Computed values

K2CN2 (potassium carbodiimide) (C2/m) by DFT-PBEsol → calculated band-gap energy 3.39 eV
NiSc2TiO6 (R3) by DFT-PBE → calculated band-gap energy 1.75 eV
TlF (thallous fluoride) (I4/m) by DFT-HSE06 → calculated band-gap energy 3.71 eV
RaBaFe2O5 (C2) by r2SCAN+rVV10 → calculated band-gap energy 2.13 eV
Re2Co3Si (P63/mmc) by DFT-r2SCAN → calculated band-gap energy 0.00 eV
TlCu3S2 (P-3m1), no spin by DFT-PBE → calculated band-gap energy 0.90 eV
Li4SbS2I3 (P21) by DFT-HSE06 → calculated band-gap energy 2.66 eV
ZrMnFe4 (F-43m) by DFT-r2SCAN → calculated band-gap energy 0.00 eV
LiSr2ReO6 (I4/m) by DFT-HSE06 → calculated band-gap energy 3.29 eV
Al2Cr2S5 (P1) by DFT-r2SCAN → calculated band-gap energy 0.29 eV
Ti4Nb9 (I4/m) by DFT-r2SCAN → calculated band-gap energy 0.00 eV
delta-tungsten mononitride by DFT-r2SCAN → calculated band-gap energy 0.00 eV
Na2Si3O7 (sodium trisilicate) (C2/c) by DFT-HSE06 → calculated band-gap energy 6.82 eV
CaIrAs (Pmc21) by DFT-r2SCAN → calculated band-gap energy 0.00 eV
Li2TlS2 (I4/mmm) by DFT-PBE → calculated band-gap energy 0.00 eV
AlSeI (P21/m) by DFT-HSE06 → calculated band-gap energy 2.47 eV